Simulation summary

B2 ZnLa; DFT-PBE; mass density 6.36 g/cc; energy above the lowest-energy combination of other phases -30 meV/atom; atomisation energy per atom 2.99 eV per atom; density of states at the Fermi level 1.07 per eV per atom
AlGaSc₂O₆ in P6̄m2, no. 187; r2SCAN+rVV10; mass density 4.42 g/cc; energy above the lowest-energy combination of other phases 22 meV/atom; atomisation energy per atom 6.55 eV per atom
Ca2O(OH)2 in P-3m1; DFT (r2SCAN); mass density 2.58 g/cc; energy above the lowest-energy combination of other phases 26 meV/atom; atomisation energy per atom 4.81 eV per atom
Y5IrPt2As2 in Cmcm, no spin; r2SCAN+rVV10; mass density 8.55 g/cc; atomisation energy per atom 6.14 eV per atom; density of states at the Fermi level 0.473 per eV per atom
AlAsO₄ in I4₁md, no. 109; r2SCAN+rVV10; mass density 5.15 g/cc; energy above the lowest-energy combination of other phases 12 meV/atom; atomisation energy per atom 5.26 eV per atom; vs experiment: AlAsO4 (P3121): density 3.25 g/cm³
Sr3Y2Pd5 in P4/mmm; DFT (r2SCAN); mass density 6.77 g/cc; energy above the lowest-energy combination of other phases 47 meV/atom; atomisation energy per atom 4.10 eV per atom; density of states at the Fermi level 0.45 per eV per atom
Na3TbCl6 in Pca21; DFT (r2SCAN); mass density 2.82 g/cc; energy above the lowest-energy combination of other phases 5 meV/atom
PaN₂ in Fm3̄m, no. 225; r2SCAN+rVV10; mass density 10.86 g/cc; energy above the lowest-energy combination of other phases 277 meV/atom; atomisation energy per atom 6.97 eV per atom; density of states at the Fermi level 0.70 per eV per atom